Calculated properties

| Formula | Space group | Case | Theory | Remark | Result | experimental value |
|---|---|---|---|---|---|---|
| stannite copper cadmium germanium sulfide | - | - | r²SCAN | - | cell length a 5.496 Å; unit-cell parameter c 10.47 Å; D_calc 4.624 g/cm³; nearest-neighbor distance averaged over all atoms 2.300 Å | Cu2CdGeS4 (orthorhombic, Pmn21): density 4.6067 g/cm³ (X-ray density) |
| RuIn3 | P42/mnm | -1% biaxial strain in the (110) plane | r²SCAN | - | calculated band gap Eg 0.33 eV | - |
| Ba3HfTi2O9 | No. 164 | - | PBEsol | - | one-third of the trace of the high-frequency dielectric tensor 5.925; n∞ (orientational average) 2.434; birefringence (ne − no) -0.008 | - |
| KGaAsH | No. 156 | - | r²SCAN | doubtful: two programs disagree under PBEsol | hole effective mass mh* harmonically averaged over directions 0.184 m₀ | - |
| Mg6Tl2N | No. 225 | - | optPBE-vdW | - | calculated band gap Eg 0.00 eV | - |
| stannite Ag2CdSnSe4 | - | - | HISS | - | calculated min. direct gap 1.072 eV | - |
| In5As4Sb | No. 119 | - | HSE06 | - | E_f -0.32 eV per atom | - |
| Ti2TaCd | Fm-3m | - | r²SCAN | - | average volume per atom 17.6 Å³/atom | - |
| BaSrCa2P2O | No. 107 | - | PBEsol | - | single-crystal elastic constant C13 27.20 GPa; single-crystal elastic constant C33 96.58 GPa; single-crystal elastic constant C44 29.61 GPa; ν_VRH 0.225; longitudinal acoustic velocity (polycrystalline average) 5.319 km/s; polycrystalline transverse sound velocity 3.167 km/s | - |
| Ti2BiAs3 | No. 42 | - | PBEsol+DMFT | - | largest local d moment surviving at long times in the paramagnet 0.089 Bohr magnetons; largest instantaneous d-shell magnetic moment 1.622 Bohr magnetons; quasiparticle mass enhancement factor m*/mb 1.131 | - |
| KTlI2 | No. 160 | - | WC | - | bulk elastic modulus 15 GPa | - |
| Ti3Se2Te4 | No. 164 | - | rev-vdW-DF2 | - | DOS within ~0.2 eV of EF 0.510 states/eV per atom | - |